Simulation summary

rev-vdW-DF2//r2SCAN+rVV10 gives the reaction Ru(cymene)(chd·H)* + H2 → RuH(cymene)(chd·H)* + H* (with that H on an atom that held the fragment) on amorphous Ta2O5 with 4.7 OH/nm² after O-H* + Ru(cymene)(chd) → O-Ru(cymene)(chd·H)* (1.27 nm² supercell) (remark: not checked against measurements; a product has no bond to the surface, and might desorb; one patch of a glass that a learned potential made; other bonds change too; the slab has a lower form) a reaction energy to the adsorbed products, relative to the separated reactants of -0.42 eV.
r2SCAN+rVV10 gives the reaction [C4H9S]* + MoCl5 → Cl* + [C4H9S]MoCl4 at a full inhibitor layer of butanethiol (bound by BuSH → C4H9S* + ½ H2; 5.9 per nm²) on pristine Cu(100) (1.01 nm² supercell) (remark: not checked against measurements; other bonds change too) a reaction energy between isolated reactants and isolated products of 0.15 eV.
rev-vdW-DF2//r2SCAN+rVV10 gives the reaction [C8H20NSi]* + HfCl4 → Cl* + [C8H20NSi]HfCl3* at a full inhibitor layer of (tert-butyl)(dimethylamino)dimethylsilane (bound by SiMe2(tBu)(NMe2) → SiC8H20N* + ½ H2; 2.0 per nm²) on pristine W(110) (1.48 nm² supercell) (remark: not checked against measurements) a reaction energy to the adsorbed products, relative to the separated reactants of 0.55 eV.
rev-vdW-DF2//r2SCAN+rVV10 gives the reaction MoCl5 → MoCl4* + Cl* at a full inhibitor layer of phenylphosphonic acid (bound by PhPO3H2 + OH* → PC6H6O3* + H2O; 3.6 per nm²), less one molecule per cell, on amorphous Al2O3 with 7.2 OH per nm² (1.11 nm² cell) (remark: not checked against measurements; one patch of a glass that a learned potential made; the reference layer relaxed to a lower form; the slab has a lower form) a reaction energy to the adsorbed products, relative to the separated reactants of 0.99 eV.